Cr(310) (Im-3m, No. 229) by r2SCAN → surface energy per unit area 2.67 J/m2; vs observed: Cr (Im-3m): mean surface energy 2.3 J/m² (at the melting point)
AgMg2GaTe4 (I-42m), (102) surface by r2SCAN → surface energy per unit area 0.35 J/m2
Ge5Te6 (C2/c), (001) surface by r2SCAN → surface energy per unit area 0.12 J/m2
Cd1 Er1 Ga1(20-21) (P-62m, No. 189) by r2SCAN → surface energy per unit area 1.28 J/m2
As1 Ga3 O7(11-23) (R3m, No. 160) by r2SCAN (remark: may be polar) → surface energy per unit area 1.35 J/m2
Li2Tl2GeTe4 (Ibam), (010) surface by r²SCAN+rVV10 → surface energy per unit area 0.23 J/m2
Au2 Ge1 Mn1 S4(121) (I-4, No. 82) by r2SCAN (remark: perhaps lowered by a distortion) → surface energy per unit area 0.21 J/m2
Se3 Zr2(131) (C2/m, No. 12) by r²SCAN+rVV10 → surface energy per unit area 0.72 J/m2
Mo3 Si4(001) (I4/mmm, No. 139) by r2SCAN → surface energy per unit area 2.36 J/m2
Bi1 Ca2 O4(221) (Pbam, No. 55) by r2SCAN (remark: perhaps lowered by a distortion) → surface energy per unit area 0.66 J/m2
Fe5GeB2 (I4/mcm), (112) surface by r2SCAN → surface energy per unit area 2.07 J/m2
Hf3 O8 Ti1(-112) (P-1, No. 2) by r2SCAN → surface energy per unit area 1.12 J/m2